First-principles data

optB86b-vdW on r2SCAN geometries gives vacancy-mediated Be diffusion in cubic titanium carbide (Fm-3m) (replacing carbon, with a carbon-site vacancy as its partner) (remark: the same calculation in r2SCAN missed its lab check) an extrinsic diffusion activation energy (fixed vacancy concentration) of 2.00 eV.

PBEsol on r2SCAN geometries predicts that Cr migration by the vacancy mechanism in Ti5Si3 (P63/mcm) (on Ti's site, paired with a vacancy of Ti) (remark: the same calculation in r2SCAN missed its lab check) has an extrinsic diffusion activation energy (fixed vacancy concentration) of 3.06 eV.

optB86b-vdW on r2SCAN geometries gives vacancy-mediated Co diffusion in orthorhombic titanium disilicide (Fddd) (starting from an Co_Si–V_Si pair, whose minimum-energy arrangement puts Co on the Ti sublattice, with a < b < c) (remark: the same calculation in r2SCAN missed its lab check; an upper bound) an extrinsic diffusion activation energy (fixed vacancy concentration) of 0.24 eV.

PBEsol on r2SCAN geometries gives Ca migration by the vacancy mechanism in W2C (P-31m) (on W's site, paired with a vacancy of W) (remark: the same calculation in r2SCAN missed its lab check) an extrinsic diffusion activation energy (fixed vacancy concentration) of 3.13 eV.

PBEsol on r2SCAN geometries gives vacancy-mediated Hf diffusion in hexagonal palladium silicide (P-62m) (replacing palladium, with a palladium-site vacancy as its partner) (remark: the same calculation in r2SCAN missed its lab check; the whole cell distorts, so it may depend on the cell's size) an extrinsic diffusion activation energy (fixed vacancy concentration) of 1.47 eV.

PBEsol on r2SCAN geometries predicts that vacancy-mediated Ga diffusion in trigonal diniobium nitride (P-31m) (replacing niobium, with a niobium-site vacancy as its partner) (remark: the same calculation in r2SCAN missed its lab check) has an extrinsic diffusion activation energy (fixed vacancy concentration) of 2.81 eV.

RPBE on r2SCAN geometries predicts that vacancy-mediated Mn diffusion in tetragonal Nb4N3 (I4/mmm) (replacing niobium, with a niobium-site vacancy as its partner) (remark: the same calculation in r2SCAN missed its lab check) has an extrinsic diffusion activation energy (fixed vacancy concentration) of 3.04 eV.

RPBE on r2SCAN geometries gives vacancy-mediated Sb diffusion in hexagonal vanadium aluminum carbide (P63/mmc) (replacing aluminum, with an aluminum-site vacancy as its partner) (remark: the same calculation in r2SCAN missed its lab check) an extrinsic diffusion activation energy (fixed vacancy concentration) of 0.32 eV.

r²SCAN gives Y migration by the vacancy mechanism in HfB2 (P6/mmm) (on Hf's site, paired with a vacancy of Hf) (remark: this method missed its lab check; may not be converged with the cell's size) an extrinsic diffusion activation energy (fixed vacancy concentration) of 6.71 eV.

PBEsol on r2SCAN geometries predicts that vacancy-mediated Be diffusion in hexagonal vanadium nitride (P-6m2) (replacing nitrogen, with a nitrogen-site vacancy as its partner) (remark: the same calculation in r2SCAN missed its lab check; a structure wasn't relaxed in its final electronic state) has an extrinsic diffusion activation energy (fixed vacancy concentration) of 2.01 eV.

r²SCAN gives vacancy-mediated Ca diffusion in cubic scandium trialuminide (Pm-3m) (replacing aluminum, with an aluminum-site vacancy as its partner) (remark: this method missed its lab check) an extrinsic diffusion activation energy (fixed vacancy concentration) of 1.00 eV.

r²SCAN predicts that Rh migration by the vacancy mechanism in TaSi2 (P6222) (on Si's site, paired with a vacancy of Si) (remark: this method missed its lab check) has an extrinsic diffusion activation energy (fixed vacancy concentration) of 0.69 eV.